Simulation summary

Task: estimate the transition-state theory on r2SCAN+rVV10 (no better than guessing on published processes) result for the initial uptake of (cyclopentadienyl)tris(dimethylamido)hafnium with no inhibitor on bare Cu(111) versus amorphous HfO2 with 6.7 F per nm² (precursor at 10 Pa) (remark: this method missed its lab check on sticking probabilities; first steps on ideal surfaces, not a film's selectivity; one patch of a glass that a learned potential made; the limits are for a further step that takes 1 s or no time; the slab has a lower form; this approach missed its lab check on selectivity; uptake on Cu(111) may be too high; uptake on fluorinated HfO2 may be too high).
Answer: lower limit of log10 of the uptake rate on Cu(111) over that on fluorinated HfO2 at 350 °C -0.8 and upper limit of log10[r(Cu(111))/r(F-terminated HfO2)] at 350 °C 1.0